Computed values

- an O vacancy near the interface of amorphous HfO2 on monolayer WSe2, 3.5 Å into the amorphous HfO2 from interface 2, at a site bonded to 4 Hf: HSE06+D3(BJ) (remark: one site in one model; one charge is only metastable; not converged with the cell's size; a lower structure may be missing; this method missed its lab check; includes rebonding) vertical level above valence band of monolayer WSe2 (charge +1 to +2) 0.40 eV, relaxation energy after the vertical transition (charge +1 to +2) 2.00 eV, mass-weighted displacement ΔQ between the charge states (+2/+1) 11.5 amu^½ Å